Computed values

HSE06 hybrid DFT run on Rb2PbZnF6 (Fm-3m, cubic) finished: formation energy = -2.60 eV per atom
r2SCAN meta-GGA run on IrSbP (P21212, orthorhombic) finished: formation energy = -0.58 eV per atom
DFT (PBE) run on Ca2BiH (I-42d), no spin finished: formation energy = -0.59 eV per atom
r2SCAN meta-GGA run on CaPt5Sb (R-3m, rhombohedral) finished: formation energy = -0.56 eV per atom
r2SCAN meta-GGA run on TiPt2Be (P63/mmc, hexagonal) finished: formation energy = -0.83 eV per atom
DFT (PBE) run on LaAuTe (P63/mmc, hexagonal) finished: formation energy = -1.02 eV per atom
r2SCAN+rVV10 run on CsScI3 (P63/mmc, hexagonal) finished: formation energy = -1.53 eV per atom
r2SCAN meta-GGA run on Co4InSe4 (Cmmm, orthorhombic) finished: formation energy = -0.21 eV per atom
r2SCAN meta-GGA run on MoSeI (F-43m) finished: formation energy = -0.59 eV per atom
r2SCAN+U run on MnTiF8 (Imm2, orthorhombic) finished: formation energy = -3.00 eV per atom
r2SCAN+U run on La2FeRhO6 (R-3) finished: formation energy = -2.66 eV per atom
DFT (PBE) run on Pa2U2Sb3 (P-4m2, tetragonal) finished: formation energy = 0.04 eV per atom
r2SCAN meta-GGA run on UMoB4 (Cmmm), no spin finished: formation energy = -0.54 eV per atom
r2SCAN meta-GGA run on Fe5O8 (C2/m, monoclinic) finished: formation energy = -1.58 eV per atom
r2SCAN+rVV10 run on Fe4AlSi5 (Pmma, orthorhombic) finished: formation energy = -0.28 eV per atom
r2SCAN meta-GGA run on LiVH2 (C2/m, monoclinic) finished: formation energy = -0.24 eV per atom
r2SCAN+rVV10 run on NdAl3C3 (P-6m2, hexagonal) finished: formation energy = -0.33 eV per atom
r2SCAN meta-GGA run on Tl4WO5 (I4), no spin finished: formation energy = -1.44 eV per atom
r2SCAN+rVV10 run on KAg3Te3 (Fmmm, orthorhombic) finished: formation energy = -0.29 eV per atom
DFT (PBE) run on CoAsO4 (P21/c), no spin finished: formation energy = -1.04 eV per atom
r2SCAN meta-GGA run on EuRu2 (Fd-3m, cubic) finished: formation energy = 0.00 eV per atom
r2SCAN+rVV10 run on TiTaTe4 (P2/c, monoclinic) finished: formation energy = -0.61 eV per atom
r2SCAN meta-GGA run on Eu2OsH6 (Fm-3m, cubic) finished: formation energy = -0.67 eV per atom
r2SCAN meta-GGA run on Cs2MgBr4 (P21/m, monoclinic) finished: formation energy = -1.93 eV per atom
r2SCAN+rVV10 run on ZrNBr (P-3m1, trigonal) finished: formation energy = -1.94 eV per atom
r2SCAN meta-GGA run on SrNbN2 (P4/nmm, tetragonal) finished: formation energy = -1.15 eV per atom
DFT (PBE) run on TiFeCo3Al3 (R3m) finished: formation energy = -0.57 eV per atom
DFT (PBE) run on Ti2Ni4Al3 (R-3m) finished: formation energy = -0.56 eV per atom
r2SCAN meta-GGA run on Li2TiSiO5 (C2/c) finished: formation energy = -2.88 eV per atom
r2SCAN meta-GGA run on Y5Ni4 (Immm) finished: formation energy = -0.32 eV per atom
r2SCAN+rVV10 run on HfTiN2Cl2 (P21/m) finished: formation energy = -2.01 eV per atom
r2SCAN+U run on Ba3LaFeO5 (R3m) finished: formation energy = -2.69 eV per atom